| crystal | space group | case | method | p-type DOS effective mass m$_d$* at the G₀W₀ level [m_0] |
|---|---|---|---|---|
| LiSrAs | Pnma | - | G₀W₀@r²SCAN, with spin-orbit coupling where it matters, at 300 K | 0.47 |
| Sr2CdSbP | Cmc21 | - | G₀W₀@r²SCAN, with spin-orbit coupling where it matters, at 300 K | 0.71 |
| Cd$_2$TeSe | P$\bar{4}$m2 | - | G₀W₀@r²SCAN, with spin-orbit coupling where it matters, at 300 K | 0.46 |
| half-Heusler ZrNiSn | F$\bar{4}$3m | - | G₀W₀@r²SCAN, with spin-orbit coupling where it matters, at 300 K | 3.41 |
| Ga2GeSe | I-42d | - | G₀W₀@r²SCAN, with spin-orbit coupling where it matters, at 300 K | 0.89 |
| Ga$_4$GeSb$_2$Te | I$\bar{4}$2m | - | G₀W₀@r²SCAN, with spin-orbit coupling where it matters, at 300 K | 0.28 |
| YTa3O9 | P21/m | start: r²SCAN, carriers: holes | G₀W₀@r²SCAN, with spin-orbit coupling where it matters, at 300 K | 2.50 |
| RbMgBO$_3$ | P2$_1$3 | - | G₀W₀@r²SCAN, with spin-orbit coupling where it matters, at 300 K | 17.87 |
| RbInTe2 | I4/mcm | - | G₀W₀@r²SCAN, with spin-orbit coupling where it matters, at 300 K | 0.73 |
| CaMg$_2$P$_2$ | P$\bar{3}$m1 | - | G₀W₀@r²SCAN, with spin-orbit coupling where it matters, at 300 K | 0.68 |
| CaZn$_2$P$_2$ | P$\bar{3}$m1 | - | G₀W₀@r²SCAN, with spin-orbit coupling where it matters, at 300 K | 0.52 |
| InAl$_7$N$_8$ | Cm | - | G₀W₀@r²SCAN, with spin-orbit coupling where it matters, at 300 K | 2.63 |
| lanarkite-type Pb$_2$MoO$_5$ | - | - | G₀W₀@r²SCAN, with spin-orbit coupling where it matters, at 300 K | 4.51 |
| pre-perovskite PbTiO$_3$ | - | - | G₀W₀@r²SCAN, with spin-orbit coupling where it matters, at 300 K | 1.43 |
| Ca2Hf7O16 | R-3 | - | G₀W₀@r²SCAN, with spin-orbit coupling where it matters, at 300 K | 3.93 |
| ScInS$_3$ | Cmc2$_1$ | start: r²SCAN, carriers: holes | G₀W₀@r²SCAN, with spin-orbit coupling where it matters, at 300 K | 1.12 |